According to LAK on r²SCAN geometries, an In atom (neighbours O at 2.06, 2.07, 2.10, 2.15 and 2.34 Å; nearest metal Ga at 2.97 Å; 4.13 Å from the defect) at an O vacancy with one H 3.1 Å away (charge 0; as H on metal; the missing O was bonded to 1 In, 1 Ga and 2 Zn; the metals nearest to the vacant site are Zn at 1.9 Å, In at 2.2 Å, In at 2.4 Å, Ga at 2.7 Å and Ga at 3.4 Å) in amorphous phase of In-Ga-Zn-O with 4:2:3 cation stoichiometry (remark: not checked against measurements; a learned potential made the glass; it may ionize in a larger cell; the isotropic part lacks core polarization; this form is never the stable one in HSE06) has an isotropic ¹¹⁵In hyperfine coupling of 109 MHz, a principal ¹¹⁵In hyperfine value (smallest in size) of 105 MHz, a principal ¹¹⁵In hyperfine value (middle in size) of 106 MHz and a principal ¹¹⁵In hyperfine value (largest in size) of 115 MHz.

At the LAK on r²SCAN geometries level, an In atom (neighbours O at 1.98, 2.06 and 2.09 Å; H at 1.90 Å; nearest metal Zn at 3.31 Å; 1.9 Å from the defect) at an O vacancy holding one H (charge 0; as H on metal; the missing O was bonded to 2 In, 1 Ga and 1 Zn; nearest metals Zn at 1.7 Å, Ga at 1.9 Å, In at 2.3 Å, In at 2.6 Å and In at 3.9 Å) in low-density a-InGaZnO4 (ρ = 5.24 g/cm³) (remark: not checked against measurements; a learned potential made the glass; the isotropic part lacks core polarization; this form is never the stable one in HSE06) shows an isotropic ¹¹⁵In hyperfine coupling of 440 MHz, a principal ¹¹⁵In hyperfine value (smallest in size) of 406 MHz, a principal ¹¹⁵In hyperfine value (middle in size) of 408 MHz and a principal ¹¹⁵In hyperfine value (largest in size) of 506 MHz.